Calculated properties

Crystal  Symmetry  System  Theory  Result
Sn₃TaS₆Se₂  -  V_Sn[0] (next to 6 S) in a sheet, calculated in a cell of 36 atoms  DFT-r2SCAN  D(E) averaged from about 0.4 eV below to about 0.4 eV above EF 0.248 states/eV per atom
Mo₂NbHf₃N₆  R3  Zr_Hf (site 3 of 3), substituted fraction x = 1/12  DFT-PBEsol  D(E) averaged from about 0.4 eV below to about 0.4 eV above EF 0.270 states/eV per atom
Rh₃VLa₂As₄  C222  Sb_As (site 2 of 3), substituted fraction x = 1/12  DFT-r2SCAN  D(E) averaged from about 0.4 eV below to about 0.4 eV above EF 0.466 states/eV per atom; DOS spin polarization near EF 9.11 %; cell spin magnetic moment 6.738 μB; maximum atom-resolved spin moment 2.244 μB
Ir₃Mn  I4/mmm  Fe_Mn, substituted fraction x = 1/8  DFT-r2SCAN  D(E) averaged from about 0.4 eV below to about 0.4 eV above EF 0.810 states/eV per atom; DOS spin polarization near EF 1.97 %; cell spin magnetic moment 0.325 μB; maximum atom-resolved spin moment 3.596 μB